First-principles data

[HSE06] YAuC2 in Amm2, No. 38: density of states within about 0.2 eV of the Fermi level = 0.168 states/eV per atom, mean Fermi velocity = 6.450 10⁵ m/s
[BEEF-vdW] TaCoGe in P4/nmm, No. 129, keeping the ZrCoGe lattice: density of states within about 0.2 eV of the Fermi level = 0.532 states/eV per atom
[r2SCAN+SOC] Ba2Au in I4/mmm, No. 139: density of states within about 0.2 eV of the Fermi level = 0.918 states/eV per atom, mean Fermi velocity = 3.752 10⁵ m/s
[rSCAN] La2ZnGa in P4/mmm, No. 123: density of states within about 0.2 eV of the Fermi level = 0.932 states/eV per atom, mean Fermi velocity = 2.941 10⁵ m/s
[HISS] Rh2AlSi2 in P-3m1, No. 164: density of states within about 0.2 eV of the Fermi level = 0.176 states/eV per atom, shear modulus (Hill average) = 75.37 GPa, Young's modulus (Hill average) = 201.6 GPa, elastic constant C11 = 307.7 GPa, elastic constant C12 = 121.1 GPa, elastic constant C13 = 154.6 GPa
[SOGGA] iridium monoboride in P63/mmc, No. 194: density of states within about 0.2 eV of the Fermi level = 0.141 states/eV per atom
[WC] NaCsTa2S4 in P-3m1: density of states within about 0.2 eV of the Fermi level = 0.119 states/eV per atom
[mTASK] LaAgZnIn in F-43m: density of states within about 0.2 eV of the Fermi level = 0.333 states/eV per atom, mean Fermi velocity = 9.396 10⁵ m/s